Computed values

Within r²SCAN, from the optical spectrum, rhombohedral S2 Sr1 Y1 (R-3m, No. 166) is found to have a free-carrier plasma frequency ω_p of 2.71 eV.

Within r2SCAN, monoclinic Cl1 In1 S3 Zr1 (P2_1/m, No. 11) is found to have a calculated direct gap E_g^dir of 1.70 eV.